Crystal, Symmetry, System, Theory, Volume [Å³/atom]
CuNiSn4, R-3m, -, DFT-PBEsol, 20.7
rhombohedral In2O6SnZn, No. 146, -, DFT-r2SCAN, 12.1
monoclinic Al2N4ScY, No. 12, -, DFT-r2SCAN, 10.7
rhombohedral Al3As2InSb2, No. 160, -, DFT-r2SCAN, 27.5
tetragonal CoNbSi2Ti, No. 119, at 5 GPa, DFT-PBEsol, 14.5
CaScZn4, Pmmm, -1% biaxial strain in the (001) plane, PET-MAD-S 1.6 (machine-learned potential), 18.5
1T-SiTe2, P-3m1, -, HSE06+D3(BJ), 25.4
Nb2AlC, R-3m, -, DFT-HSE06, 14.7